crystal, symmetry, system, lab value, theory, remark, result
hexagonal boron nitride (BN), #187, "two-dimensional crystal, 2-layer stack", "BN (cubic, F-43m): electron affinity = -0.3 eV", SCAN, doubtful, EA 1.14 eV
cubic Hf3InN4, #221, "neutral In-on-Hf antisite (In_Hf), relative to the pure elements, supercell of 64 atoms", -, PET-MAD-S 1.6 (machine-learned potential), -, formation energy 4.42 eV
α-Ti, P63/mmc, "(0001) surface, 11.3 Å film", Ti (P63/mmc): mean surface energy = 1.7 J/m², MEAM (force field), -, surface energy γ 2.14 J m⁻²
rhombohedral SSeZn2, #160, "neutral Zn vacancy (V_Zn) (next to 4 S), calculated in a cell of 32 atoms", -, DFT (LDA), "doubtful: the moment doesn't fit the electron count, so bands are partly filled on this k-mesh", total spin moment ms of the cell 0.934 Bohr magnetons; maximum site-projected spin moment 0.170 Bohr magnetons
orthorhombic hafnium disilicide (HfSi2), #70, "(100) surface plane, thickness t = 6.3 Å", HfSi2 (Cmcm): work function = 4.51 eV (298 K), DFT (PBEsol), -, WF 3.90 eV
rhombohedral CrGeTe3, #148, "two-dimensional crystal, 1 ML", -, rev-vdW-DF2, -, maximum site-projected spin moment 3.012 Bohr magnetons
(11-20) CuPt-type AlInP2 surface, -, thickness t = 6.1 Å, -, WC, doubtful: it includes the strain energy of another functional's geometry, surface energy γ 0.85 J m⁻²
TaVC, P3m1, "O substituting for C, 1 in 9", -, DFT (r2SCAN), -, DOS within ~0.4 eV of EF 0.445 states/eV per atom
monoclinic molybdenum diphosphide (MoP2), #12, "(100) surface plane, thickness t = 11.1 Å", -, DFT (PBE), -, DOS within ~0.2 eV of EF 0.399 states/eV per atom
KCl, -, "(110) film, about 8 Å thick, with Rb for the outermost K", -, hybrid DFT (HSE06), -, EA 0.93 eV
Au4Al5Zn3, P-42m, "neutral Al vacancy (site 1 of 4), 24-atom cell, from the pure elements", -, DFT (PBE), -, formation energy 1.42 eV
trigonal Ge3Si2Sn, #156, "neutral Ge-on-Sn antisite (Ge_Sn) (site 1 of 2), calculated in a cell of 48 atoms", -, B3LYP, doubtful, calculated max. energy gap near EF 0.219 eV; calculated ε(lowest unoccupied) − ε(highest occupied) 0.219 eV
monoclinic Hf2S6Zr, #12, "two-dimensional crystal, 2-layer stack", -, TPSS, -, ionisation energy 6.42 eV
rhombohedral AlCdInO4, #160, -, -, DFT (PBE), -, electron effective mass m* 0.21 m_0
Ba2PbTiO6, P4mm, "neutral Ti vacancy, 40-atom cell, from the pure elements", -, MACE-MPA-0 (machine-learned potential), -, formation energy 13.88 eV
HfZrTi2O8, Cm, "Al substituting for Ti (site 1 of 2), 1 in 6", -, DFT (r2SCAN), -, total spin moment ms of the cell 1 Bohr magnetons; maximum site-projected spin moment 0.248 Bohr magnetons
orthorhombic MgS4Zn3, #25, "P substituting for S (P_S) (next to 2 Mg and 2 Zn), 6.25% P-doped, under +3% (001) epitaxial strain", -, DFT (PBE), "doubtful: the moment doesn't fit the electron count, so bands are partly filled on this k-mesh", total spin moment ms of the cell 0.897 Bohr magnetons; maximum site-projected spin moment 0.223 Bohr magnetons
trigonal AlAs2Ga5P4, #156, "Hg substituting for Ga (Hg_Ga) (site 3 of 5), sublattice concentration 1/15", -, PBEsol+D3(BJ), -, calculated ε(lowest unoccupied) − ε(highest occupied) 0.000 eV
trigonal Cd3Mg3S5Te, #157, -, -, DFT (PBE), -, atomic volume 26.0 Å3/atom
tetragonal trisodium orthovanadate (Na3VO4), #121, -, -, DFT (r2SCAN), -, atomic volume 14.7 Å3/atom
trigonal AlIn2Sb3, #156, "neutral Al interstitial (Al_i), calculated in a cell of 24 atoms", -, DFT (r2SCAN), -, max. displacement of host atoms 0.250 Å
trigonal FeGeHf, #157, "neutral Ge vacancy (V_Ge) (next to 6 Fe and 3 Hf), relative to the pure elements, supercell of 27 atoms", -, DFT (r2SCAN), doubtful: it includes the strain energy of another functional's geometry, formation energy -0.22 eV
(111) fluorite-type nickel disilicide surface, -, thickness t = 12.4 Å, -, DFT (LDA), -, surface energy γ 1.27 J m⁻²
Sn3SeTe2, C2/m, "(010) surface, 19.7 Å film", -, DFT (r2SCAN), -, surface energy γ 0.27 J m⁻²